Q: What does GGA-PBEsol give for Mn<sub>Co</sub><sup>0</sup> in MnCo<sub>2</sub>Al<sub>3</sub> (space group P4/mmm, tetragonal) (24-atom cell)?
A: The D(E) averaged from about 0.4 eV below to about 0.4 eV above E<sub>F</sub> is 0.587 states/eV per atom, the degree of spin polarisation around E<sub>F</sub> is -33.73 %, the total magnetization of the cell is 8.341 μB and the maximum local spin moment is 2.045 μB.

Q: What does rev-vdW-DF2 give for Ca<sub>2</sub>Pd<sub>2</sub>Bi(100) (space group P4/mbm, tetragonal) (11.6 Å film)?
A: The work function φ is 3.18 eV.

Task: estimate the r²SCAN result for Y<sub>4</sub>Zn<sub>3</sub>Sn (space group R-3m, rhombohedral).
Answer: E<sub>f</sub> -0.51 eV/atom

Task: estimate the HSE06 result for orthorhombic TlO<sub>4</sub>Cl(100) (space group Pnma, orthorhombic) (9.3 Å film).
Answer: surface energy γ 0.11 J m⁻²